First-principles data

## wurtzite GaN alloyed with Zn and Si at 12.5% and 12.5% of the cation sites, respectively, relaxed lattice parameters and positions (zero stress), one Ga36Zn6Si6N48 SQS, no configurational averaging
HSE06 results
remark: this method missed its lab check
theoretical band gap Eg (counting any defect levels): 2.63 eV

## the gas-phase ion-pair formation e⁻ + AsO2(OH) → AsO2⁺ + OH⁻ + e⁻
r2SCAN-D4//ωB97X-D3(BJ) results
remark: not checked against measurements
Eth (thermochemical, 0 K): 12.23 eV

## gas-phase reaction TaH5 + H2S → TaH4(SH) + H2
ωB97M-V//PBE0-D3(BJ) results
remark: not checked against measurements
enthalpy change of the reaction at 298 K: -130.5 kJ mol⁻¹
G(products) − G(reactants) at 298 K and 1 bar: -122 kJ mol⁻¹
G(products) − G(reactants) at 500 K and 1 bar: -117 kJ mol⁻¹
G(products) − G(reactants) at 700 K and 1 bar: -113 kJ mol⁻¹

## L12 Cu3Au, r2SCAN-relaxed structure
PBEsol results
Fermi velocity averaged over the Fermi surface: 10.1 ×10⁵ m/s

## gas-phase reaction InEt → InH + C2H4
ωB97M-V//PBE0-D3(BJ) results
remark: not checked against measurements
enthalpy of activation at 298 K (one step): 104.5 kJ mol⁻¹
single-step barrier height in Gibbs free energy at 298 K and 1 bar: 108 kJ mol⁻¹
single-step barrier height in Gibbs free energy at 500 K and 1 bar: 110 kJ mol⁻¹
single-step barrier height in Gibbs free energy at 700 K and 1 bar: 112 kJ mol⁻¹

## BH2N(C(CH3)(NCH(CH3)2))(CH(CH3)2)(ads) on Co(0001)
rev-vdW-DF2 results
smallest bond length between B of the adsorbate and Co of the surface: 2.05 Å
smallest bond length between H of the adsorbate and Co of the surface: 1.70 Å
smallest bond length between N of the adsorbate and Co of the surface: 2.04 Å
r(B–H) within the adsorbate: 1.30 Å
r(B–N) within the adsorbate: 1.50 Å
longest nitrogen-carbon bond length in the adsorbate: 1.51 Å

## non-crystalline SiO2 with 4.1 surface OH groups per square nanometer, reaction O-H* + SiMe2Cl2 → O-SiMe2Cl* + HCl (SiMe2Cl2 = dichlorodimethylsilane), supercell area 1.45 nm², p_gas = 10 Pa
transition-state theory on r2SCAN+rVV10 results
remark: this method missed its lab check on sticking probabilities; one patch of a glass that a learned potential made; the reference surface relaxed to a lower form; the slab has a lower form
log10 of the back-reaction rate constant in s⁻¹ at 250 °C: 2.7
log10 γ (γ = reaction probability per collision) at 250 °C: -8.0

## SiI2* → SiI* + I* on Co/Si-terminated CoSi(100)
rev-vdW-DF2 results
remark: this method missed its lab check
activation energy from the adsorbed reactant: 0.17 eV
energy of the activated complex relative to the reactant in the gas phase: -3.42 eV

## bare, unpassivated (10-10) AlN, surface Al atom (bonded to 3 N, and to Cl of the adsorbate; level with the adsorbate-free surface's top heavy atom; Al-N 1.79 to 1.92 Å, Al-adsorbate Cl 2.51 Å) beside reacted AlCl3 (split into AlCl2 (on Al and N) and Cl (on Al)), surface coverage 1.08 nm⁻²
PBEsol ΔSCF on r2SCAN+rVV10 geometries results
remark: its lab check passed, but had no case like this; other products may be lower
aluminum 2p3/2 core-electron binding energy shift (ΔCEBE) from the same level in the substrate: 0.69 eV

## electron-impact fragmentation of AlI3 gas into the cation AlI2⁺ and the atomic anion I⁻
r2SCAN-D4//ωB97X-D3(BJ) results
remark: not checked against measurements
Eth (thermochemical, 0 K): 7.54 eV

## wurtzite AlN with 33.3% Sc on the cation sublattice, the Sc atoms occupying only every other basal plane, no applied stress or strain, modeled with an Al32Sc16N48 cell
LDA results
cell length a: 3.231 Å
lattice constant c: 5.005 Å

## a-Si3N4 with 4.3 NH2/nm² and 4.3 NH/nm², tris(dimethylamino)silane adsorbed, supercell area 1.16 nm², p_gas = 10 Pa
transition-state theory on rev-vdW-DF2//r2SCAN+rVV10 results
remark: not checked against measurements; one patch of a glass that a learned potential made; the reference surface relaxed to a lower form; the slab has a lower form
log10 of the equilibrium fractional coverage by the intact molecule at 250 °C, ignoring reactions: -8.2

## transfer of hfac from adsorbed Ir(hfac)(CO) to the Ir(111) surface to leave adsorbed Ir(CO), hfac: hexafluoroacetylacetonate
RPBE//rev-vdW-DF2 results
remark: DFT didn't follow the whole path
activation energy from the adsorbed reactant: 0.74 eV

## gas-phase dissociation InMe(tBu) → InMe + tBu
B2GP-PLYP-D3(BJ)//ωB97X-D3(BJ) results
remark: not checked against measurements
0 K bond dissociation energy: 0.65 eV

## amorphous form of InGaZnO4, Zn atom (bonded to 4 O; to 3 O without the defect; 3.47 Å from the defect) at an O vacancy holding one H (charge -1; as H on metal; the missing O was bonded to 1 In, 1 Ga and 2 Zn; nearest metals Zn at 1.9 Å, Zn at 2.1 Å, In at 2.7 Å, Ga at 2.7 Å and Zn at 3.1 Å)
HSE06 on r2SCAN geometries results
remark: such values missed their lab check; a learned potential made the glass; metals trap two of the electrons, and in HSE06 such forms are almost never as stable as charge +1
⁶⁷Zn NQCC (C_Q): 7.8 MHz

## hydrogen-transfer step HCOOH* + Me-amd* → HCOO* + HMe-amd* over Ru(10-15), HMe-amd: N,N'-dimethylacetamidine, Me-amd: N,N'-dimethylacetamidinate
harmonic transition-state theory on RPBE//rev-vdW-DF2 results
log10(kf/s⁻¹) at 200 °C, per site at unit coverages: 8.4
log10(kf/s⁻¹) at 300 °C, per site at unit coverages: 9.3
log10(kf/s⁻¹) at 400 °C, per site at unit coverages: 9.8
log10 of the reverse rate constant in s⁻¹ at 300 °C, per site at unit coverages: 4.5

## Si(100)-(2×1), with one OH and one H on each dimer, and every OH on the same side of the row, band of the Hf-O stretch of O bonded to Hf and Si (mixed with the motion of the slab's own bonds; Si-O stretch of O bonded to Hf and Si; one mode per cell) at the reacting site after the step O-H* + HfCl4 → O-HfCl3* + HCl, 1.2 nm² cell
r2SCAN+rVV10 results
remark: the product may have lower forms; less sure, as it couples to atoms that were held
harmonic vibrational wavenumber ν̃: 480 cm⁻¹
harmonic wavenumber ν̃ of the deuterated analogue (D instead of H): 480 cm⁻¹

## IrF6/Si3H8 thermal ALD process for IrSi on Si-terminated IrSi(011) (b < a < c), doses: 10 Pa for 2 s then 100 Pa for 10 s, with 5 s purges
a mean-field microkinetic model on r2SCAN+rVV10//rev-vdW-DF2 (worse than guessing on published processes) results
remark: this model missed its lab check; some by-products' volatility is assumed; saturation is unsure, as dense layers rebuild the surface; a dose's limit may be the assumed depth at some temperatures
ALD window start temperature (temperature scan 50 to 400 °C): 100 °C
upper edge of the ALD window within the scanned range of 50 to 400 °C: 100 °C

## amorphous form of Ga2O3, Ga atom (with a share of the trapped electrons; neighbours O at 1.87, 1.88 and 1.95 Å; nearest metal Ga at 2.44 Å; 1.71 Å from the defect) at an O vacancy holding one H (charge -1; as H on metal; the missing O was bonded to 3 Ga; nearest metals Ga at 1.5 Å, Ga at 1.7 Å, Ga at 2.2 Å, Ga at 2.9 Å and Ga at 3.4 Å)
HSE06 on r2SCAN geometries results
remark: such values missed their lab check; a learned potential made the glass; metals trap two of the electrons, and in HSE06 such forms are almost never as stable as charge +1; includes a lasting rearrangement of the glass; the sign means little, as η is near 1
⁷¹Ga quadrupole coupling constant (C_Q): 23.6 MHz
EFG asymmetry parameter η: 0.84

## aqueous reaction Si(OH)2F-NHSiH3 + F⁻ (Si–N cleavage, SiN_x cluster model), plus 3 explicit H2O, etchant conc. 1 M, proceeding associatively
r2SCAN-D4/SMD//B3LYP-D4 results
remark: this method missed its lab check; the change with temperature is unreliable; ωB97M-V's Si-N barriers are far below those from measured etch rates
log10 k (Eyring, per bond, k in s⁻¹, 80 °C, 1 M etchant): 4.9

## a free-standing (0001) film of 4 cation layers cut from α (corundum, R-3c) Al2O3, indexed on a 4.8 × 4.8 × 13.0 Å cell, bare
r2SCAN+rVV10 results
remark: this method missed its lab check
cation layer 1–2 spacing change vs. bulk (layer 1 at surface, avg. of both sides): -20.0 %
cation layer 2–3 spacing change vs. bulk (layer 1 at surface, avg. of both sides): 6.4 %

## dissociation of adsorbed C2H6 into adsorbed C2H5 and H on Mo/N-terminated β-Mo2N(001)
harmonic transition-state theory on optB88-vdW//rev-vdW-DF2 results
remark: the same calculation in rev-vdW-DF2 missed its lab check on barriers
log10 of the forward rate coefficient in s⁻¹ at 200 °C: 5.0
log10 of the forward rate coefficient in s⁻¹ at 300 °C: 6.2
log10 of the forward rate coefficient in s⁻¹ at 400 °C: 7.0
log10 of the reverse rate constant in s⁻¹ at 300 °C, per site at unit coverages: 6.0
log10 of the reactive sticking probability at 300 °C: -5.4

## periodic bulk crystal of NiCl2 in R-3m, etch reaction NiCl2(s) + HCOOH(g) → NiCl(HCOO)(g) + HCl(g)
HSE06-D3(BJ)//r2SCAN+rVV10 results
remark: only r2SCAN+rVV10 has a lab check's verdict
overall ΔE per removed atom: 2.82 eV

## amorphous In-Ga-Zn oxide (In:Ga:Zn = 2:1:1), 18 O atoms (those within 4 Å of the defect) at an O vacancy holding two H (charge 0; as two H on metals; the missing O was bonded to 2 In and 2 Zn; nearest metals Zn at 2.0 Å, In at 2.1 Å, In at 2.2 Å, Zn at 2.5 Å and Zn at 3.4 Å)
r2SCAN results
remark: not checked against measurements; a learned potential made the glass
average O 1s XPS binding-energy shift (initial-state approximation, referenced to the same atoms without the defect): 0.10 eV